First-principles data

Compound  System  Functional  Remark  Reaction energy of the ligand uptake step [eV]
bare m-HfO2(-111) surface  reaction Hf(OiPr)* + iPrOH(g) → Hf(OiPr)2* + H* (on O) at a top Hf atom (originally bonded to 6 O), surface unit cell of 1.31 nm²  ωB97M-V//r2SCAN+rVV10  not checked against measurements  -1.90
fluorinated β-Ga2O3(010) with 11.6 F/nm²  reaction Ga* + F* + H(Me2amd)(g) → Ga(Me2amd)* + HF(g) (Me2amd = N,N'-dimethylacetamidinate) at a top Ga atom (originally bonded to 3 F and 2 O), surface unit cell of 1.37 nm²  HSE06-D3(BJ)//r2SCAN+rVV10  not checked against measurements; the surface is metastable, as it has a lower form  -1.44
amorphous HfF4  reaction HfCl2* + F* + HCl(g) → HfCl3* + HF(g) at a top Hf atom (originally bonded to 6 F), 1.39 nm² cell  rev-vdW-DF2//r2SCAN+rVV10  not checked against measurements; a state may be metastable; one site of one small amorphous model  0.41
amorphous AlF3  reaction Al* + PMe3(g) → Al(PMe3)* at a top Al atom (originally bonded to 5 F), 1.39 nm² cell  RPBE//r2SCAN+rVV10  not checked against measurements; a state may be metastable; one site of one small amorphous model  -0.60
amorphous-phase Al2O3, θ(F) = 7.2 nm⁻²  reaction AlH2* + F* + SiH4(g) → AlH3* + SiH3F(g) at a top Al atom (originally bonded to 2 O and 2 F), surface unit cell of 1.11 nm²  r2SCAN+rVV10  not checked against measurements; a state may be metastable; one patch of a glass that a learned potential made; the surface is metastable, as it has a lower form  1.45
(100)-oriented HfF4 surface  reaction HfH2* + F* + SiH4(g) → HfH3* + SiH3F(g) at a top Hf atom (originally bonded to 6 F), surface unit cell of 1.52 nm²  r2SCAN+rVV10  not checked against measurements  1.10
beta-ZrF4 (-111)  reaction Zr* + NH3(g) → Zr(NH3)* at a top Zr atom (originally bonded to 6 F), surface unit cell of 1.80 nm²  RPBE//r2SCAN+rVV10  not checked against measurements; a state may be metastable  -0.60
β-Si3N4(0001) facet functionalized with F at 6.0/nm² and NH at 6.0/nm²  reaction Si* + F* + SiI4(g) → SiI* + SiFI3(g) at a top Si atom (originally bonded to 3 N and 1 F), surface unit cell of 1.50 nm²  r2SCAN+rVV10  not checked against measurements  0.32
fluorinated (-111) facet of m-ZrO2 carrying 18.0 F per square nanometre  reaction ZrI2* + F* + HI(g) → ZrI3* + HF(g) at a top Zr atom (originally bonded to already come out onto the surface, 6.4 Å from its site, and has 6 F), surface: rebuilt, cell area: 1.33 nm²  RPBE//r2SCAN+rVV10  not checked against measurements; a state may be metastable; the surface has many rebuilt forms, and lower ones may exist; the surface is metastable, as it has a lower form  0.54